formula	system	functional	remark	result
low-density amorphous InGaZnO4 (5.53 g/cm³)	O atom (bonded to 1 Ga and 3 Zn at 1.91 to 2.19 Å), defect-free, melt-quenched sample 5	LAK on r2SCAN geometries	such values missed their lab check; a learned potential made the glass	electric quadrupole coupling constant C_Q of the O-17 nucleus 4.02 MHz
amorphous In-Zn oxide (In:Zn = 1:3)	O atom (bonded to 1 In and 2 Zn; to 1 In and 3 Zn without the defect; 3.29 Å from the defect) at interstitial H (charge -1; as a hydroxyl; nearest metals Zn at 2.3 Å, Zn at 2.3 Å, Zn at 2.4 Å, Zn at 2.5 Å and Zn at 2.7 Å)	LAK on r2SCAN geometries	such values missed their lab check; a learned potential made the glass; it may ionize in a larger cell; metals trap two of the electrons, and in HSE06 such forms are almost never as stable as charge +1; includes a lasting rearrangement of the glass	electric quadrupole coupling constant C_Q of the O-17 nucleus 4.08 MHz
amorphous In-Ga-Zn oxide (In:Ga:Zn = 1:1:2)	O atom (bonded to 2 In and 2 Zn; 2.94 Å from the defect) at interstitial H (charge -1; as H on metal; nearest metals Ga at 1.6 Å, Zn at 1.9 Å, Zn at 2.3 Å, In at 3.0 Å and Zn at 3.2 Å)	r²SCAN	such values missed their lab check; a learned potential made the glass; usually not the lowest form at this charge; includes a lasting rearrangement of the glass	electric quadrupole coupling constant C_Q of the O-17 nucleus -1.87 MHz; asymmetry parameter η of the electric field gradient tensor 0.03
amorphous InGaO_x (In/Ga = 1/2)	O atom (bonded to 3 Ga; 3.00 Å from the defect) at an O vacancy holding one H (charge +1; as H on metal; the missing O was bonded to 1 In and 2 Ga; nearest metals Ga at 1.9 Å, Ga at 2.0 Å, In at 2.3 Å, In at 3.3 Å and Ga at 3.5 Å)	r²SCAN	such values missed their lab check; a learned potential made the glass	electric quadrupole coupling constant C_Q of the O-17 nucleus 6.56 MHz; asymmetry parameter η of the electric field gradient tensor 0.19
amorphous mixed oxide of indium, gallium and zinc in the atomic proportions 2:1:1	O atom (bonded to 3 In and 1 Ga; 3.38 Å from the defect) at an O vacancy holding two H (charge 0; as two H on metals; the missing O was bonded to 2 In and 2 Zn; nearest metals Zn at 2.0 Å, In at 2.1 Å, In at 2.2 Å, Zn at 2.5 Å and Zn at 3.4 Å)	HSE06 on r2SCAN geometries	such values missed their lab check; a learned potential made the glass	electric quadrupole coupling constant C_Q of the O-17 nucleus -3.71 MHz
amorphous mixed oxide of indium, gallium and zinc in the atomic proportions 5:1:6	O atom (bonded to 2 In and 2 Zn; 2.65 Å from the defect) at an O vacancy holding one H (charge -1; as H on metal; the missing O was bonded to 1 In and 3 Zn; nearest metals Zn at 1.6 Å, Zn at 1.8 Å, In at 2.0 Å, Zn at 2.2 Å and Zn at 3.1 Å)	r²SCAN	such values missed their lab check; a learned potential made the glass; it may ionize in a larger cell; metals trap two of the electrons, and in HSE06 such forms are almost never as stable as charge +1	electric quadrupole coupling constant C_Q of the O-17 nucleus 1.99 MHz; asymmetry parameter η of the electric field gradient tensor 0.26
amorphous mixed oxide of indium, gallium and zinc in the atomic proportions 2:2:1	O atom (bonded to 3 Ga at 1.87 to 1.93 Å), defect-free, melt-quenched sample 8	r2SCAN with semicore states	such values missed their lab check; a learned potential made the glass	electric quadrupole coupling constant C_Q of the O-17 nucleus 5.98 MHz
amorphous mixed oxide of indium, gallium and zinc in the atomic proportions 1:3:2	O atom (bonded to 2 Ga and 1 Zn; 3.15 Å from the defect) at an O vacancy (charge +2; the missing O was bonded to 2 In and 1 Zn; nearest metals In at 2.2 Å, In at 2.5 Å, Zn at 2.7 Å, Ga at 3.4 Å and Ga at 3.5 Å)	LAK on r2SCAN geometries	such values missed their lab check; a learned potential made the glass; includes a lasting rearrangement of the glass	electric quadrupole coupling constant C_Q of the O-17 nucleus -4.61 MHz
amorphous Ga2O3	O atom (bonded to 3 Ga; 4.00 Å from the defect) at an O vacancy holding two H (charge +2; as one H on metal and a hydroxyl; the missing O was bonded to 4 Ga; nearest metals Ga at 1.8 Å, Ga at 2.1 Å, Ga at 2.2 Å, Ga at 2.4 Å and Ga at 3.3 Å)	r²SCAN	such values missed their lab check; a learned potential made the glass	electric quadrupole coupling constant C_Q of the O-17 nucleus 5.89 MHz; asymmetry parameter η of the electric field gradient tensor 0.31
amorphous InGaO_x (In/Ga = 2/1)	O atom (bonded to 2 In and 1 Ga; 2.83 Å from the defect) at an O vacancy (charge +2; the missing O was bonded to 3 In and 1 Ga; nearest metals Ga at 2.1 Å, In at 2.4 Å, In at 2.6 Å, Ga at 3.2 Å and In at 3.3 Å)	HSE06 on r2SCAN geometries	such values missed their lab check; a learned potential made the glass	electric quadrupole coupling constant C_Q of the O-17 nucleus 4.60 MHz
amorphous GaZnO_x (Ga/Zn = 5/1)	O atom (bonded to 3 Ga; 3.00 Å from the defect) at an O vacancy holding one H (charge +1; as H on metal; the missing O was bonded to 3 Ga; nearest metals Ga at 2.0 Å, Ga at 2.4 Å, Ga at 2.5 Å, Ga at 3.1 Å and Zn at 3.5 Å)	LAK on r2SCAN geometries	such values missed their lab check; a learned potential made the glass	electric quadrupole coupling constant C_Q of the O-17 nucleus 5.40 MHz
amorphous In-Ga-Zn oxide (In:Ga:Zn = 5:1:3)	O atom (bonded to 2 In and 2 Zn; 3.13 Å from the defect) at interstitial H (charge -1; as H on metal; nearest metals Zn at 1.7 Å, Zn at 1.8 Å, Zn at 1.9 Å, In at 3.3 Å and In at 3.3 Å)	LAK on r2SCAN geometries	such values missed their lab check; a learned potential made the glass; usually not the lowest form at this charge	electric quadrupole coupling constant C_Q of the O-17 nucleus -1.99 MHz
amorphous mixed oxide of indium, gallium and zinc in the atomic proportions 1:3:6	O atom (bonded to 1 In and 2 Ga; 2.81 Å from the defect) at interstitial H (charge -1; as a hydroxyl; nearest metals Zn at 2.4 Å, Zn at 2.4 Å, Zn at 2.6 Å, Ga at 2.7 Å and Ga at 2.8 Å)	r²SCAN	such values missed their lab check; a learned potential made the glass; metals trap two of the electrons, and in HSE06 such forms are almost never as stable as charge +1; includes a lasting rearrangement of the glass	electric quadrupole coupling constant C_Q of the O-17 nucleus 5.52 MHz; asymmetry parameter η of the electric field gradient tensor 0.29
amorphous In-Ga-Zn oxide (In:Ga:Zn = 3:1:1)	O atom (bonded to 3 In and 1 Zn; 2.78 Å from the defect) at interstitial H (charge -1; as H on metal; nearest metals In at 1.9 Å, In at 2.0 Å, In at 2.7 Å, Zn at 2.9 Å and In at 3.2 Å)	LAK on r2SCAN geometries	such values missed their lab check; a learned potential made the glass; usually not the lowest form at this charge; includes a lasting rearrangement of the glass	electric quadrupole coupling constant C_Q of the O-17 nucleus -0.84 MHz
amorphous InZnO_x (In/Zn = 1/1)	O atom (bonded to 1 In and 3 Zn; 3.57 Å from the defect) at an O vacancy holding one H (charge +1; as H on metal; the missing O was bonded to 1 In and 3 Zn; nearest metals Zn at 1.9 Å, Zn at 2.0 Å, Zn at 2.2 Å, In at 2.4 Å and Zn at 3.0 Å)	LAK on r2SCAN geometries	such values missed their lab check; a learned potential made the glass; the sign means little, as η is near 1	electric quadrupole coupling constant C_Q of the O-17 nucleus -2.83 MHz
amorphous In-Ga-Zn oxide (In:Ga:Zn = 3:1:2)	O atom (bonded to 1 In and 3 Zn; 2.84 Å from the defect) at an O vacancy holding one H (charge +1; as H on metal; the missing O was bonded to 1 In, 1 Ga and 2 Zn; nearest metals Ga at 1.7 Å, In at 2.2 Å, Zn at 2.9 Å, Zn at 3.0 Å and Zn at 3.0 Å)	HSE06 on r2SCAN geometries	such values missed their lab check; a learned potential made the glass; includes a lasting rearrangement of the glass	electric quadrupole coupling constant C_Q of the O-17 nucleus -3.43 MHz
amorphous InZnO_x (In/Zn = 2/1)	O atom (bonded to 3 In and 1 Zn at 1.98 to 2.12 Å), defect-free, melt-quenched sample 1	LAK on r2SCAN geometries	such values missed their lab check; a learned potential made the glass	electric quadrupole coupling constant C_Q of the O-17 nucleus -1.53 MHz
amorphous mixed oxide of indium, gallium and zinc in the atomic proportions 1:1:4	O atom (bonded to 1 In and 2 Zn; to 1 In and 3 Zn without the defect; 3.76 Å from the defect) at interstitial H (charge +1; as a hydroxyl; nearest metals Zn at 2.5 Å, In at 2.6 Å, Ga at 2.7 Å, In at 2.8 Å and Zn at 2.9 Å)	LAK on r2SCAN geometries	such values missed their lab check; a learned potential made the glass	electric quadrupole coupling constant C_Q of the O-17 nucleus 5.11 MHz
amorphous mixed oxide of indium, gallium and zinc in the atomic proportions 4:1:1	O atom (bonded to 3 In and 1 Zn; 3.38 Å from the defect) (the lower in coupling of 2 such) at interstitial H (charge +1; as a hydroxyl; nearest metals In at 2.3 Å, In at 2.6 Å, Zn at 2.6 Å, In at 2.6 Å and In at 2.8 Å)	HSE06 on r2SCAN geometries	such values missed their lab check; a learned potential made the glass	electric quadrupole coupling constant C_Q of the O-17 nucleus -2.39 MHz
amorphous Ga-Zn oxide (Ga:Zn = 1:2)	O atom (bonded to 2 Ga and 2 Zn; 2.93 Å from the defect) at an O vacancy holding one H (charge +1; as H on metal; the missing O was bonded to 2 Ga and 2 Zn; nearest metals Ga at 1.7 Å, Zn at 2.5 Å, Zn at 2.7 Å, Zn at 3.4 Å and Ga at 3.6 Å)	LAK on r2SCAN geometries	such values missed their lab check; a learned potential made the glass; includes a lasting rearrangement of the glass	electric quadrupole coupling constant C_Q of the O-17 nucleus 2.55 MHz
amorphous InGaO_x (In/Ga = 3/1)	O atom (bonded to 2 In and 1 Ga; 3.01 Å from the defect) at an O vacancy (charge 0; the missing O was bonded to 1 In and 2 Ga; nearest metals Ga at 1.5 Å, In at 1.9 Å, Ga at 2.4 Å, Ga at 2.7 Å and Ga at 3.5 Å)	r²SCAN	such values missed their lab check; a learned potential made the glass	electric quadrupole coupling constant C_Q of the O-17 nucleus 4.76 MHz; asymmetry parameter η of the electric field gradient tensor 0.57
amorphous Ga-Zn oxide (Ga:Zn = 2:1)	O atom (bonded to 3 Ga at 1.87 to 1.93 Å) (the lower in coupling of 2 such), defect-free, quenched sample 1	HSE06 on r2SCAN geometries	such values missed their lab check; a learned potential made the glass	electric quadrupole coupling constant C_Q of the O-17 nucleus 5.76 MHz
amorphous mixed oxide of indium, gallium and zinc in the atomic proportions 1:2:1	O atom (bonded to 3 Ga; 2.31 Å from the defect) at interstitial H (charge +1; as a hydroxyl; nearest metals In at 2.7 Å, Ga at 2.9 Å, In at 2.9 Å, Ga at 3.2 Å and Ga at 3.3 Å)	LAK on r2SCAN geometries	such values missed their lab check; a learned potential made the glass; includes a lasting rearrangement of the glass	electric quadrupole coupling constant C_Q of the O-17 nucleus 4.95 MHz